Computed values

Zn₄BeS₅ in I-4m2 by ensemble Monte Carlo (on r²SCAN's valleys corrected by HSE06) → relative decrease in electron velocity between the peak-velocity field and twice that field 20 %, electron peak velocity v_peak 1.74 10⁷ cm/s, field strength at which the electron drift velocity rises to 90% of its maximum 70 kV/cm, Monte Carlo electron mobility along the field 430 cm² V⁻¹ s⁻¹, threshold field Eth for peak electron velocity 100 kV/cm, electron ⟨E⟩ at 100 kV/cm 0.240 eV
Mg2Cd3Se5 in Cmc21, temperature: 300 by Boltzmann equation in r²SCAN → lattice thermal conductivity (κxx + κyy + κzz)/3 at 300 K in r2SCAN 3.7 W/m-K, minimum principal component of κph(300 K) from the BTE at the r²SCAN level 3.20 W/m-K, r2SCAN Boltzmann-transport lattice thermal conductivity anisotropy (highest/lowest direction) at 300 K 1.40, mean ratio of phonon line width to phonon frequency at 300 K (DFT-BTE, r2SCAN) 1.57 %, fraction of the phonon thermal conductivity carried by interband tunneling at 300 K (r2SCAN BTE) 3.62 %
AgGaTe2 in I-42d, temperature: 300 by HSE06 hybrid DFT → HSE06 BTE lattice thermal conductivity κL in the best-conducting direction at 300 K 2.11 W/m-K, orientation-averaged phonon thermal conductivity at 300 K excluding phonon-isotope scattering (BTE with the HSE06 hybrid functional) 2.11 W/m-K, four-phonon scattering rate normalized to the total rate for heat-carrying phonons at 300 K (BTE at the HSE06 level) 21.2 %, phonon mean-free-path at a normalised accumulated thermal conductivity of 0.5 at 300 K (Peierls–Boltzmann equation, HSE06) 103.2 nm, phonon thermal conductivity along a at 300 K from the BTE with HSE06 force constants 2.11 W/m-K, HSE06 phonon thermal conductivity in the b direction at 300 K from Boltzmann transport theory 2.11 W/m-K; vs lab value: thermal conductivity = 1 W/(m K) (chalcopyrite, 300 K)
LiCaP in Pnma by r²SCAN+U → V/N 19.0 Å^3/atom
Mg₅Ga₂ in Ibam by r2SCAN meta-GGA → hyperbolic bandwidth 0.00 eV, chroma C* 2, lightness L* 90, CIELAB a* 1, b* -1, minimum principal-axis plasma energy ħω_p,min 4.99 eV
Sc3PtCu2 in P-3m1, gap: HSE06 by Meep, on r²SCAN → mask-induced best-focus difference between two pitches 7.7 nm, contrast of the reticle's dense line/space pattern 92.9 %
GdY₂Ni₉ in R-3m by r2SCAN meta-GGA → density 8.44 g/cm³, signed distance to the hull of all other phases (positive above) 1 meV/atom, E_coh per atom 4.85 eV atom⁻¹, Fermi-level density of states 0.73 per eV per atom
ordered Cd₀.₂₅Zn₀.₇₅Se in P-43m by r²SCAN with independent particles and HSE06's gap, where absorption reaches 1 per μm → photon energy at which the absorption coefficient reaches 1 μm⁻¹ 2.07 eV
Sr₂Ge₃O₈ in C2/m by r2SCAN meta-GGA → V/N 12.6 Å^3/atom
wurtzite-derived Zn₂PN₃ by BSE on r²SCAN → linear dichroism in N K-edge XAS 1.13 Mb, energy of the first N K-edge peak below the conduction band minimum (BSE) -1.2 eV
Al₃Se₄ in P-43m by r²SCAN+rVV10, from the optical spectrum → plasma frequency of the Drude term 3.95 eV
AcGaO₃ in Pm-3m, carriers: holes by HSE06 hybrid DFT → HSE06 hole effective mass along the lightest direction 1.63 m_e, largest principal hole effective mass (HSE06) 1.63 m_e, assured hole density-of-states effective mass (HSE06) 3.70 m_e, HSE06 hole complexity factor 7.4, assured p-type complexity factor at the HSE06 level 2.9, smallest HSE06-calculated vertical energy distance from the hole band to the next band near the VB edge 0.00 eV